H$_{2}$ on Mo(110) with 7.1 preadsorbed CO per nm², 1.12 nm² cell | rev-vdW-DF2 | q$_{Bader}$(ads) -0.09 e | work-function difference between the surface with and without the adsorbate -0.25 eV | top harmonic vibrational frequency of the adsorbed species 2821 cm⁻¹
adsorbed BH$_{2}$ on Ir(111) | RPBE//rev-vdW-DF2 (remark: the same calculation in rev-vdW-DF2 missed its lab check) | ΔE$_{form}$ (ref. BH$_{3}$(g) and H$_{2}$(g)) -1.75 eV
cleavage of free SiFBr$_{2}$I⁺ into SiFBrI and Br with the charge retained on the Br fragment | ωB97M-V//ωB97X-D3(BJ) (remark: not checked against measurements) | dissociation energy (T = 0 K) 5.68 eV
bare (110) face of NiAl vs. amorphous HfO$_{2}$ with 6.7 OH per nm², initial uptake of tetrakis(dimethylamido)hafnium with no inhibitor, precursor at 10 Pa | transition-state theory on rev-vdW-DF2//r2SCAN+rVV10 (no better than guessing on published processes) (remark: this method missed its lab check on sticking probabilities; first steps on ideal surfaces, not a film's selectivity; one patch of a glass that a learned potential made; this approach missed its lab check on selectivity; uptake on NiAl(110) may be too high) | log10 of the uptake rate ratio, NiAl(110) versus HfO$_{2}$, 150 °C 0.0 | log10 of the uptake rate ratio, NiAl(110) versus HfO$_{2}$, 250 °C -0.1 | log10 of the uptake rate ratio, NiAl(110) versus HfO$_{2}$, 350 °C -1.1
bare TiN(100) slab, reaction Ru(EtCp)2 → C14H17Ru* + H* (by C-H scission, on the surface's metal atoms; Ru(EtCp)2 = bis(ethylcyclopentadienyl)ruthenium) at a full inhibitor layer of acetic acid (bound by AcOH → C2H3O2* + ½ H2; 5.6 per nm²), less one molecule per cell,, 1.78 nm² cell | r2SCAN+rVV10 (remark: not checked against measurements; its electronic state is in doubt; other bonds change too) | energy change of reaction from isolated reactants to adsorbed products 0.37 eV
Si0.5Ge0.5(100)-(2×1), with one H on each dimer atom, surface Si atom (bonded to H, Si and Ge, and to Si of the adsorbate; 0.1 Å above the adsorbate-free surface's top heavy atom) beside reacted SiF2 (inserted into a surface Ge-Si bond), coverage 0.82 per nm² | PBEsol ΔSCF on r2SCAN+rVV10 geometries (remark: its lab check passed, but had no case like this; one random arrangement of the alloy; other products may be lower) | Si 2p3/2 core-electron binding energy (CEBE) from the adsorbate-free substrate's vacuum level on a scale anchored to one measured line 104.19 eV | Si 2p3/2 core-level shift with respect to the substrate line 0.11 eV
gas-phase dissociative electron attachment e⁻ + TiCl(NMe2)2 → Ti(NMe2)2 + Cl⁻ | B2GP-PLYP-D3(BJ)//ωB97X-D3(BJ) (remark: not checked against measurements) | thermochemical threshold E$_{th}$(0 K) 1.67 eV
single gas-phase pair of neutral Na and Br atoms, lowest electronic state found, head-on collision, by centre-of-mass energy | scalar-relativistic Hartree-Fock (remark: not checked against measurements) | minimum interatomic separation R$_{min}$ in a collision at 1 eV 1.825 Å | minimum interatomic separation R$_{min}$ in a collision at 3 eV 1.724 Å | minimum interatomic separation R$_{min}$ in a collision at 10 eV 1.511 Å | minimum interatomic separation R$_{min}$ in a collision at 30 eV 1.219 Å | minimum interatomic separation R$_{min}$ in a collision at 100 eV 0.906 Å | minimum interatomic separation R$_{min}$ in a collision at 300 eV 0.684 Å
product complex of the gas-phase abstraction TiCpCl3 + CH3 → TiCpCl2 + CH3Cl, doublet | r2SCAN-D4//ωB97X-D3(BJ) (remark: not checked against measurements) | H − H(separated reactants) at 298 K 2.5 kJ/mol
NbCl$_{5}$ + N$_{2}$H$_{4}$ → Nb(NH$_{2}$NH)Cl$_{4}$ + HCl (gas-phase protonolysis) | CCSD(T)//ωB97X-D3(BJ) (remark: the same calculation in ωB97M-V missed its lab check on activation energies; its basis overbinds saddles with such heavy atoms, so the barrier is probably too low) | H(TS) − ΣH(isolated starting reactants) at 298 K for step 2 of 2 on the singlet path -25.2 kJ/mol
β-Si3N4(0001) with 6.0 OH and 6.0 NH per nm², reaction O-H* + Ru(dmpd)2 → O-Ru(dmpd)* + Hdmpd (Ru(dmpd)2 = bis(2,4-dimethylpentadienyl)ruthenium), 1.50 nm² cell, gas at 10 Pa | transition-state theory on ωB97M-V//r2SCAN+rVV10 (remark: r2SCAN+rVV10 missed its lab check on sticking probabilities; a lower path may exist; the saddle may be that of another motion; the slab has a lower form) | log10 of the net turnover frequency in s⁻¹ at 150 °C, neglecting competing reactions -4.6 | log10 of the net turnover frequency in s⁻¹ at 250 °C, neglecting competing reactions -3.6 | log10 of the net turnover frequency in s⁻¹ at 350 °C, neglecting competing reactions -3.1 | log10 of the net turnover frequency in s⁻¹ at 450 °C, neglecting competing reactions -2.8
oxidation of the Si-Si linkage in Si(OH)$_{3}$-SiH$_{3}$ (a molecular model of silicon) in aqueous media with H$_{2}$O$_{2}$ as the oxidant, 4 further explicit waters, etchant at 1 mol/L, multistep oxidation | ωB97M-V/C-PCM//B3LYP-D4 (remark: this method missed its lab check) | ΔG‡ at 25 °C (maximum rise in G from the reactants or any prior minimum) 98.3 kJ/mol | log10 of the pseudo-first-order Eyring rate constant per bond in s⁻¹ at 25 °C and 1 mol/L etchant -4.4
single Co adatom on the Cu(110) surface | r2SCAN+rVV10 | nearest-neighbor Cu distance at the saddle point of the minimum-barrier hop 2.34 Å | saddle-point height over the outermost atom of the clean surface, lowest-energy hopping path 0.86 Å | q$_{Bader}$ at the saddle point of the easiest hop 0.16 e | adatom spin moment magnitude (Hirshfeld) at the lowest-barrier hopping saddle point 2.07 μ_B
single gas-phase pair of neutral K and Se atoms, lowest electronic state found, positive if the Se end is positive | scalar-relativistic r2SCAN | dipole moment with the atoms 0.2 Å apart -0.54 D | dipole moment with the atoms 0.25 Å apart -1.26 D | dipole moment with the atoms 0.3 Å apart -2.79 D | dipole moment with the atoms 0.35 Å apart -3.45 D | dipole moment with the atoms 0.4 Å apart -3.99 D | dipole moment with the atoms 0.45 Å apart -1.18 D
alpha-quartz O$_{2}$Si (P3$_{2}$21, #154), $\mathrm{As_{Si}}$-$\mathrm{H_{i}}$ associate, charge +1, spin 1/2, about C1 symmetry, nucleus: O with 1 H at 0.99 Å, 1 Si at 1.68 Å and 1 As at 2.20 Å, 2.2 Å from the atom with the most spin | PBEsol on HSE06 geometries (remark: this charge is never the stable one) | a$_{iso}$(¹⁷O) -148 MHz | ¹⁷O dipolar hyperfine coupling T (A∥ = a$_{iso}$ + 2T) -29.4 MHz | C$_{Q}$(¹⁷O) 6.00 MHz | Voronoi spin population of the atom 0.177 electrons
gas-phase dissociative electron attachment e⁻ + SnPhCl3 → SnPhCl2 + Cl⁻ | r2SCAN-D4//ωB97X-D3(BJ) (remark: not checked against measurements) | thermochemical threshold E$_{th}$(0 K) 0.09 eV